- slab model of the tetragonal HfO2 (112) surface (P42/nmc, free-standing, 8 cation layers), -1.5% biaxially strained bare slab, indexed to a 3.6 × 3.6 × 5.2 Å cell: HSE06 on r²SCAN+rVV10 geometries (remark: this method missed its lab check; it may have no barrier to the lower form; only metastable; the k-mesh can miss a band edge) IP (bulk VBM, average of both sides) 8.02 eV